When CuUP2 [#139] is calculated with r2SCAN meta-GGA, the band centre from the Fermi level (filled shells, P 3p) is -3.92 eV.

When C16H14N2OS2 [#5] is calculated with r2SCAN+rVV10, the volume is 11 Å³/atom.

We ran r2SCAN meta-GGA on SnNbZr2 [#123] and found that its nearest neighbours (Zr–Nb) is 3.00 Å and its nearest neighbours (Zr–Sn) is 3.06 Å.

When Ti3FeTe6 [#148] is calculated with r2SCAN meta-GGA, the energy of formation is -0.7 eV/atom.

We ran r2SCAN meta-GGA on ZnNi2Fe [#123] and found that its bulk modulus is 176 GPa.

We ran r2SCAN meta-GGA on MgSb2O4 [#135] and found that its bulk over shear modulus is 2.35, its longitudinal sound speed is 4.19 km/s, its transverse sound speed is 2.18 km/s, its mean sound speed is 2.44 km/s, its Debye temperature is 292 K and its minimum lattice thermal conductivity is 0.77 W/(m K).

We ran r2SCAN+rVV10 on PdK2As2Se6 [#147] and found that its quadrupole coupling size (As) is 122 MHz, its highest NQR line (As) is 61.2 MHz, its field gradient Vzz (Se) is -36.9 ×10²¹ V/m² and its field gradient's asymmetry (Se) is 0.69.

When CePbBa2O6 [#148] is calculated with r2SCAN meta-GGA, the distance to the next valence band is 0.00 eV.

We ran HSE06 hybrid DFT on VGa2Cl8 [#15] and found that its sizes of the largest moments within atomic spheres (V) is 2.50 μB.

When TaEuSr2O6 [#148] is calculated with r2SCAN meta-GGA, the net moment is 0.6 μB/atom.

When NiNb2Ge2 [#12] is calculated with r2SCAN meta-GGA, the interband ε2 (3 eV) is 16 and the interband ε2 (5 eV) is 11.

When SnCuNd [#186] is calculated with r2SCAN meta-GGA, the states at Fermi level with spin-orbit coupling is 0.15 per eV per atom.